Simulation summary

Crystal & Case & Functional & Remark & Quadrupole coupling C_Q of ¹¹⁵In [MHz] & Field-gradient asymmetry η \\
\hline
non-crystalline InGaZnO4 & In atom (with a share of the trapped electrons; neighbours O at 2.07, 2.17 and 2.19 Å; nearest metal Ga at 2.66 Å; 1.62 Å from the defect) at an O vacancy (charge 0; the missing O was bonded to 1 In, 1 Ga and 1 Zn; nearest metals In at 1.6 Å, Ga at 1.7 Å, Zn at 2.2 Å, Zn at 3.0 Å and Ga at 3.6 Å) & LAK on r²SCAN geometries & such values missed their lab check, which had only other elements; a learned potential made the glass & 304 & 0.58 \\